DFT (r2SCAN) gives BaMgRuIn$_{2}$ (space group P4/mmm) an unscreened Drude plasma energy of 2.98 eV, a lowest plasmon energy ħω_pl of 11.02 eV, a solar energy absorption of an opaque layer of 59 %, a visible light transmittance of a 10 nm film of 29 %, an energy width ΔE of the hyperbolic window of 0.00 eV and an avg. Im ε$_{inter}$ for λ from 800 to 2500 nm of 4.8.

r2SCAN+U gives Li$_{2}$V$_{6}$O$_{13}$ (space group C2/m) an unscreened Drude plasma energy of 0.84 eV, a minimum principal-axis bare plasma energy ħω_p,min of 0.17 eV, a lowest plasmon energy ħω_pl of 0.58 eV, a width of the transparency window above the plasmon of 0.28 eV, a solar energy absorption of an opaque layer of 81 % and a visible light transmittance of a 10 nm film of 76 %.

DFT (r2SCAN) gives La$_{3}$RhSn$_{5}$ (space group P$\bar{6}$2m) an unscreened Drude plasma energy of 3.32 eV, a minimum principal-axis bare plasma energy ħω_p,min of 2.92 eV, a lowest plasmon energy ħω_pl of 12.88 eV, a solar energy absorption of an opaque layer of 44 %, a visible light transmittance of a 10 nm film of 24 % and an energy width ΔE of the hyperbolic window of 0.00 eV.

DFT (r2SCAN) gives ZrNi$_{2}$Ga$_{5}$ (space group I4/mmm) an unscreened Drude plasma energy of 4.38 eV, a minimum principal-axis bare plasma energy ħω_p,min of 3.39 eV, a lowest plasmon energy ħω_pl of 15.26 eV, a solar energy absorption of an opaque layer of 43 %, a visible light transmittance of a 10 nm film of 19 % and an energy width ΔE of the hyperbolic window of 0.00 eV.

DFT (r2SCAN) predicts that HfTiC (space group Pmmn) has an unscreened Drude plasma energy of 3.38 eV, a minimum principal-axis bare plasma energy ħω_p,min of 2.47 eV, a lowest plasmon energy ħω_pl of 18.71 eV, a solar energy absorption of an opaque layer of 49 %, a visible light transmittance of a 10 nm film of 30 % and an energy width ΔE of the hyperbolic window of 0.00 eV.

r2SCAN+rVV10 predicts that AgSb4Te7 (space group P-3m1) has an unscreened Drude plasma energy of 2.05 eV, a minimum principal-axis bare plasma energy ħω_p,min of 1.47 eV, a lowest plasmon energy ħω_pl of 16.24 eV, a solar energy absorption of an opaque layer of 39 %, a visible light transmittance of a 10 nm film of 9 % and an energy width ΔE of the hyperbolic window of 0.00 eV.

DFT (r2SCAN) gives LaY4Cu5 (space group P4/mmm) an unscreened Drude plasma energy of 4.82 eV, a minimum principal-axis bare plasma energy ħω_p,min of 3.92 eV, a lowest plasmon energy ħω_pl of 10.28 eV, a plasmonic quality factor −ε$_{1}$/ε$_{2}$ at 633 nm of 0.46, a solar energy absorption of an opaque layer of 39 % and a visible light transmittance of a 10 nm film of 46 %.

DFT (r2SCAN) gives CaPt$_{4}$In$_{6}$ (space group I$\bar{4}$2m) an unscreened Drude plasma energy of 2.83 eV, a lowest plasmon energy ħω_pl of 11.56 eV, a solar energy absorption of an opaque layer of 51 %, a visible light transmittance of a 10 nm film of 18 %, an energy width ΔE of the hyperbolic window of 0.00 eV and an avg. Im ε$_{inter}$ for λ from 800 to 2500 nm of 13.

DFT (r2SCAN) predicts that Ba$_{2}$PdPt$_{3}$As$_{4}$ (space group P$\bar{4}$m2) has an unscreened Drude plasma energy of 4.04 eV, a minimum principal-axis bare plasma energy ħω_p,min of 2.05 eV, a lowest plasmon energy ħω_pl of 12.88 eV, a plasmonic quality factor −ε$_{1}$/ε$_{2}$ at 633 nm of 0.46, a solar energy absorption of an opaque layer of 45 % and a visible light transmittance of a 10 nm film of 48 %.

DFT (r2SCAN) gives Cu$_{2}$Si$_{2}$As$_{3}$P (space group C2) an unscreened Drude plasma energy of 3.61 eV, a minimum principal-axis bare plasma energy ħω_p,min of 3.55 eV, a lowest plasmon energy ħω_pl of 17.47 eV, a solar energy absorption of an opaque layer of 55 %, a visible light transmittance of a 10 nm film of 75 % and an energy width ΔE of the hyperbolic window of 0.00 eV.

DFT (r2SCAN) gives La6Mg23P (space group Fm-3m) an unscreened Drude plasma energy of 2.07 eV, a lowest plasmon energy ħω_pl of 10.87 eV, a plasmonic quality factor −ε$_{1}$/ε$_{2}$ at 633 nm of 0.78, a solar energy absorption of an opaque layer of 33 %, a visible light transmittance of a 10 nm film of 27 % and an avg. Im ε$_{inter}$ for λ from 800 to 2500 nm of 53.

DFT (r2SCAN) gives CaGa2Al (space group Cmcm) an unscreened Drude plasma energy of 4.78 eV, a minimum principal-axis bare plasma energy ħω_p,min of 4.40 eV, a lowest plasmon energy ħω_pl of 13.48 eV, a solar energy absorption of an opaque layer of 36 %, a visible light transmittance of a 10 nm film of 15 % and an energy width ΔE of the hyperbolic window of 0.00 eV.

DFT (r2SCAN) gives La4Ge2N (space group Cmce) an unscreened Drude plasma energy of 2.24 eV, a minimum principal-axis bare plasma energy ħω_p,min of 2.06 eV, a lowest plasmon energy ħω_pl of 12.30 eV, a solar energy absorption of an opaque layer of 57 %, a visible light transmittance of a 10 nm film of 31 % and an energy width ΔE of the hyperbolic window of 0.00 eV.

DFT (r2SCAN) predicts that L10 CrPt has an unscreened Drude plasma energy of 4.87 eV, a minimum principal-axis bare plasma energy ħω_p,min of 4.80 eV, a lowest plasmon energy ħω_pl of 11.41 eV, a solar energy absorption of an opaque layer of 40 %, a visible light transmittance of a 10 nm film of 13 % and an energy width ΔE of the hyperbolic window of 0.00 eV.

DFT (r2SCAN) gives La2Rh4PdSb3 (space group P-4m2) an unscreened Drude plasma energy of 2.84 eV, a minimum principal-axis bare plasma energy ħω_p,min of 1.93 eV, a lowest plasmon energy ħω_pl of 13.90 eV, a solar energy absorption of an opaque layer of 47 %, a visible light transmittance of a 10 nm film of 30 % and an energy width ΔE of the hyperbolic window of 0.00 eV.

DFT (r2SCAN) predicts that Y$_{3}$Pd$_{2}$Au (space group P4/mmm) has an unscreened Drude plasma energy of 5.50 eV, a minimum principal-axis bare plasma energy ħω_p,min of 4.97 eV, a lowest plasmon energy ħω_pl of 11.32 eV, a plasmonic quality factor −ε$_{1}$/ε$_{2}$ at 633 nm of 0.89, a solar energy absorption of an opaque layer of 38 % and a visible light transmittance of a 10 nm film of 57 %.